{"compound": "BaO", "space_group": "P4/nmm", "system": "on the lattice of PbO", "method": "PBE+D3(BJ)", "direction-averaged hole mass m_h (harmonic mean) [m0]": 1.537}
{"compound": "monoclinic YSc4In3N8", "space_group": "Pm", "method": "revPBE", "direction-averaged hole mass m_h (harmonic mean) [m0]": 0.571}
{"compound": "monoclinic ZrGeSi2O8", "space_group": "P2/m", "system": "+2% biaxial strain in (100), no Poisson relaxation", "method": "r2SCAN meta-GGA", "direction-averaged hole mass m_h (harmonic mean) [m0]": 1.687}
{"compound": "defect chalcopyrite ZnIn2Te4", "system": "1.5 GPa", "method": "DFT (PBEsol)", "direction-averaged hole mass m_h (harmonic mean) [m0]": 0.161}
{"compound": "rhombohedral SrSc2B2O7", "space_group": "R32", "method": "r2SCAN meta-GGA", "remark": "doubtful", "direction-averaged hole mass m_h (harmonic mean) [m0]": 4.928}
{"compound": "tetragonal BaPbHf2O6", "space_group": "P4/mmm", "system": "-3% biaxial strain in (001), no Poisson relaxation", "method": "DFT (PBE)", "remark": "doubtful", "direction-averaged hole mass m_h (harmonic mean) [m0]": 0.742}
{"compound": "monoclinic ordered Na0.5Li0.5Ta0.5Nb0.5O3", "space_group": "C2", "method": "optB88-vdW", "remark": "doubtful", "direction-averaged hole mass m_h (harmonic mean) [m0]": 1.892}
{"compound": "orthorhombic CsNC", "space_group": "Amm2", "method": "r²SCAN+D4", "direction-averaged hole mass m_h (harmonic mean) [m0]": 1.914}
{"compound": "trigonal ZrSi7C8", "space_group": "P3m1", "method": "GLLB-SC", "direction-averaged hole mass m_h (harmonic mean) [m0]": 0.429}
{"compound": "tetragonal ordered Zr0.5Ti0.5O2", "space_group": "P-4m2", "method": "rSCAN", "remark": "doubtful", "direction-averaged hole mass m_h (harmonic mean) [m0]": 1.291}
{"compound": "tetragonal TeMoO6", "space_group": "P4/mbm", "system": "20 GPa", "method": "GLLB-SC", "remark": "doubtful", "direction-averaged hole mass m_h (harmonic mean) [m0]": 2.388}
{"compound": "anatase TiO2", "space_group": "I41/amd", "experiment": "hole mass = 0.8 m_e (anatase)", "method": "mBJ", "direction-averaged hole mass m_h (harmonic mean) [m0]": 1.895}